DFT results

CsTl3Sn4S6 (space group P21)
functional: r2SCAN+rVV10
modulus of elasticity in shear: 7 GPa
E-modulus: 18 GPa

MnP-type tungsten phosphide
functional: DFT-r2SCAN
modulus of elasticity in shear: 129 GPa
E-modulus: 326 GPa

tetragonal AlAs<sub>4</sub>GeMgTl (space group I-4)
functional: r2SCAN+rVV10
modulus of elasticity in shear: 31 GPa
E-modulus: 79 GPa

rhombohedral BaO<sub>24</sub>Ti<sub>4</sub>V<sub>6</sub> (space group R-3)
functional: r2SCAN+U
modulus of elasticity in shear: 35 GPa
E-modulus: 81 GPa

rhombohedral Al<sub>2</sub>FeGaO<sub>6</sub> (space group R3)
functional: r2SCAN+U
modulus of elasticity in shear: 126 GPa
E-modulus: 322 GPa

tetragonal Ag<sub>2</sub>CaGeTe<sub>4</sub> (space group I-42m)
functional: DFT-r2SCAN
modulus of elasticity in shear: 7 GPa
E-modulus: 20 GPa

rhombohedral lanthanum molybdenum sulfide (space group R-3)
functional: DFT-r2SCAN
modulus of elasticity in shear: 46 GPa
E-modulus: 117 GPa

rhombohedral Ga<sub>2</sub>HfMnNi<sub>4</sub> (space group R-3m)
functional: DFT-r2SCAN
modulus of elasticity in shear: 49 GPa
E-modulus: 134 GPa

tetragonal As<sub>4</sub>Sc<sub>5</sub>Se (space group I4/m)
functional: DFT-r2SCAN
modulus of elasticity in shear: 63 GPa
E-modulus: 155 GPa

triclinic FeMn<sub>15</sub>NO<sub>34</sub> (space group P1)
functional: r2SCAN+U
modulus of elasticity in shear: 52 GPa
E-modulus: 138 GPa

rhombohedral BaCaClP (space group R3m)
functional: r2SCAN+rVV10
modulus of elasticity in shear: 18.1 GPa
E-modulus: 46.3 GPa

triclinic Hf<sub>7</sub>O<sub>16</sub>Zr (space group P-1)
functional: DFT-r2SCAN
modulus of elasticity in shear: 102 GPa
E-modulus: 262 GPa

tetragonal Al<sub>3</sub>Ga<sub>2</sub>La<sub>2</sub>O<sub>12</sub>Y (space group I4<sub>1</sub>/acd)
functional: DFT-r2SCAN
modulus of elasticity in shear: 94 GPa
E-modulus: 238 GPa

monoclinic AlGaNa<sub>4</sub>O<sub>10</sub>Ta<sub>2</sub> (space group Cc)
functional: DFT-r2SCAN
modulus of elasticity in shear: 61 GPa
E-modulus: 157 GPa

tetragonal As<sub>4</sub>GaGe<sub>2</sub>Li (space group I-42m)
functional: DFT-r2SCAN
modulus of elasticity in shear: 33 GPa
E-modulus: 83 GPa

ruthenium
functional: DFT-r2SCAN
modulus of elasticity in shear: 210 GPa
E-modulus: 522 GPa
expt.: shear modulus 172.6 GPa, Young's modulus 422 GPa (annealed)

monoclinic Ga<sub>4</sub>Ge<sub>3</sub>O<sub>12</sub> (space group C2/m)
functional: DFT-r2SCAN
modulus of elasticity in shear: 95 GPa
E-modulus: 246 GPa

monoclinic GaGe<sub>2</sub>La<sub>2</sub> (space group C2/m)
functional: DFT-r2SCAN
modulus of elasticity in shear: 43 GPa
E-modulus: 106 GPa

rhombohedral S<sub>3</sub>SbSc (space group R3m)
functional: r2SCAN+rVV10
modulus of elasticity in shear: 24 GPa
E-modulus: 59 GPa

cubic Mg<sub>31</sub>O<sub>32</sub>Zn (space group Pm-3m)
functional: DFT-r2SCAN
modulus of elasticity in shear: 133 GPa
E-modulus: 315 GPa

hexagonal MgN<sub>4</sub>Ti<sub>2</sub>W (space group P6<sub>3</sub>/mmc)
functional: DFT-PBEsol
modulus of elasticity in shear: 143 GPa
E-modulus: 365 GPa

tetragonal As<sub>4</sub>MgZn<sub>5</sub> (space group I4<sub>1</sub>cd)
functional: r2SCAN+rVV10
modulus of elasticity in shear: 31 GPa
E-modulus: 79 GPa

rhombohedral Cd<sub>3</sub>Cu<sub>6</sub>Sb<sub>4</sub>Se<sub>12</sub> (space group R3)
functional: DFT-r2SCAN
modulus of elasticity in shear: 20 GPa
E-modulus: 52 GPa

tetragonal Cu<sub>2</sub>H<sub>12</sub>N<sub>4</sub>O<sub>4</sub>S (space group I-42d)
functional: r2SCAN+U
modulus of elasticity in shear: 6 GPa
E-modulus: 18 GPa